Calculated properties

DFT-PBEsol run on MnRu3In4Sn4 in P4 finished: crystallographic density Dx = 9.084 g/cc, ⟨dNN⟩ = 2.729 angstrom, length of lattice vector a = 6.436 angstrom, lattice parameter c = 5.702 angstrom, mean separation ⟨d⟩ between ruthenium and its 10 closest neighbors = 2.777 angstrom, mean separation ⟨d⟩ between manganese and its 10 closest neighbors = 2.796 angstrom
HSE06+D3 run on As1 S4 Y1 in P-1, no. 2, isolated sheet, thickness 1 layer finished: ionization potential (IP) = 7.42 eV